{"formula": "amorphous HfO2 with 6.7 OH per nm²", "case": "dimethylbis(methylcyclopentadienyl)hafnium adsorbed on a full inhibitor layer of acetylacetone (enol) (bound by Hacac + OH* → C5H7O2* + H2O; 3.3 per nm²), less one molecule per cell,, 1.19 nm² cell", "xc": "ωB97M-V//r²SCAN+rVV10", "remark": "not checked against measurements; one patch of a glass that a learned potential made", "molecular adsorption energy, E(surface + molecule) − E(surface) − E(molecule) [eV]": -0.82}
{"formula": "a-SiO2 (4.1 OH/nm²)", "case": "MoCl5 adsorbed on a full inhibitor layer of octylphosphonic acid (bound by OctPO3H2 + OH* → PC8H18O3* + H2O; 4.1 per nm²), cell footprint 1.45 nm²", "xc": "HSE06-D3(BJ)//r²SCAN+rVV10", "remark": "not checked against measurements; one patch of a glass that a learned potential made; the slab has a lower form", "molecular adsorption energy, E(surface + molecule) − E(surface) − E(molecule) [eV]": -0.64}
{"formula": "(0001)-oriented Ru with a (2×2) superstructure of hcp-bound O (one O per four surface Ru atoms)", "case": "tetrakis(dimethylamido)hafnium adsorbed on a full inhibitor layer of aniline (bound by aniline → C6H6N* + ½ H2; 4.0 per nm²), less one molecule per cell,, cell footprint 1.76 nm²", "xc": "optB88-vdW//r²SCAN+rVV10", "remark": "not checked against measurements", "molecular adsorption energy, E(surface + molecule) − E(surface) − E(molecule) [eV]": -1.33}
{"formula": "clean TiN(100)", "case": "tricarbonyl(trimethylenemethane)ruthenium adsorbed on a full inhibitor layer of benzaldehyde (bound by benzaldehyde → benzaldehyde*; 2.2 per nm²), less one molecule per cell,, cell footprint 1.78 nm²", "xc": "r²SCAN+rVV10", "remark": "not checked against measurements", "molecular adsorption energy, E(surface + molecule) − E(surface) − E(molecule) [eV]": -1.04}
{"formula": "bare Cu(111)", "case": "(tert-butylimido)tris(dimethylamido)tantalum adsorbed on a full inhibitor layer of aniline (bound by aniline → C6H6N* + ½ H2; 5.4 per nm²), 1.48 nm² cell", "xc": "rev-vdW-DF2//r²SCAN+rVV10", "remark": "not checked against measurements", "molecular adsorption energy, E(surface + molecule) − E(surface) − E(molecule) [eV]": -0.62}
{"formula": "bare W(110)", "case": "MoOCl4 adsorbed on a full inhibitor layer of butanethiol (bound by BuSH → C4H9S* + ½ H2; 6.1 per nm²), less one molecule per cell,, 1.48 nm² cell", "xc": "rev-vdW-DF2//r²SCAN+rVV10", "remark": "not checked against measurements; the reference layer relaxed to a lower form", "molecular adsorption energy, E(surface + molecule) − E(surface) − E(molecule) [eV]": -3.41}